DFT results

A full inhibitor layer of trimethylamine (bound by NMe3 → NMe3*) on amorphous HfO$_2$ surface with an OH density of 6.7 nm⁻² (inhibitor coverage 1.7 nm⁻² (molecules), 1.19 nm² cell) was studied in r2SCAN+rVV10 (remark: one more molecule would fit; one patch of a glass that a learned potential made; this layer may not form), where its diameter of the largest gap after removing the most weakly bound molecule equals 9.1 Å, its fractional surface coverage by the molecules' van der Waals spheres equals 0.46, its widest opening diameter equals 5.9 Å and its mean height of the topmost atoms of the molecules above the surface equals 1.9 Å.
An O atom (bonded to 3 In and 1 Ga; 2.68 Å from the defect) at interstitial H (charge -1; as H on metal; nearest metals In at 1.8 Å, In at 2.0 Å, Ga at 3.2 Å, In at 3.3 Å and Zn at 3.5 Å) in a-InGaZnO (In:Ga:Zn = 10:1:1) was studied in LAK on r2SCAN geometries (remark: such values missed their lab check; a learned potential made the glass; usually not the lowest form at this charge), where its ¹⁷O C_Q equals 2.84 MHz.